SevenNet-0+D3(BJ) (machine-learned potential) run on BaMgPO4F (C2/c) finished: lowest optical phonon frequency at Γ (imaginary shown as negative) = 35.49 cm⁻¹
r²SCAN run on TaV₃C₄ (Pm-3m, no. 221) finished: density of states N(E) averaged over approximately E_F ± 0.4 eV = 0.523 states/eV per atom, frequency of the highest optical mode at Γ in the computed cell = 746.9 cm⁻¹, energy of mixing ΔE_mix (reference states: TaC and VC, both in space group Fm-3m) = 44.59 meV atom⁻¹
PET-OMAD-S (machine-learned potential) run on Nb₂Pd (P4/nmm, no. 129) finished: average volume per atom = 16.6 Å³/atom
MACE-MPA-0 (machine-learned potential) run on La2Pd2Ge (Immm) finished: formation energy from the elements = -0.85 eV per atom
r²SCAN run on Y₆WO₁₂ (R-3, no. 148) finished: frequency of the highest optical mode at Γ in the computed cell = 796.7 cm⁻¹
r2SCAN+D4 run on Mg2BeHgZn2Te3S3 (P1) finished: one-third of the trace of the high-frequency dielectric tensor = 6.433, n_∞ (orientational average) = 2.536
PET-OMat-S (machine-learned potential) run on Al7N3Sb4 (R3) finished: average volume per atom = 19.0 Å³/atom
vdW-DF run on TiAgCu₄ (F-43m, no. 216) finished: density of states N(E) averaged over approximately E_F ± 0.2 eV = 0.710 states/eV per atom
r²SCAN run on Ta₅Co (P2/m, no. 10) finished: average volume per atom = 16.8 Å³/atom
PBEsol run on CsHO (Cmc2₁, no. 36) finished: average volume per atom = 17.5 Å³/atom
HSE06 run on AuAlSSe (I2₁2₁2₁, no. 24), constrained to the AgAlSSe lattice finished: calculated E_g = 1.54 eV
MACE-MPA-0 (machine-learned potential) run on NaDyS₂ (R-3m, no. 166), ε_biax = +1% in the (11-20) plane finished: ΔE vs. the undeformed cell = 1.252 meV atom⁻¹, average in-plane stress (σ_xx + σ_yy)/2 (tensile > 0) = 0.855 GPa